Simulation summary

Compound; Space group; Functional; Result
Y4SnPS2; P2/m, #10; r²SCAN; "electric field gradient Vzz at Sn 3.13 ×10²¹ V/m²; EFG asymmetry parameter η at the Sn site 0.14; electric field gradient Vzz at P 1.12 ×10²¹ V/m²; EFG asymmetry parameter η at the P site 0.40"
ScAg2Zn6; Immm, #71; r²SCAN; "electric field gradient Vzz at Sc 1.42 ×10²¹ V/m²; EFG asymmetry parameter η at the Sc site 0.61; magnitude of the Sc quadrupole coupling constant 7.55 MHz; highest pure quadrupole resonance frequency of scandium 1.55 MHz; electric field gradient Vzz at Ag 0.81 ×10²¹ V/m²; EFG asymmetry parameter η at the Ag site 0.80"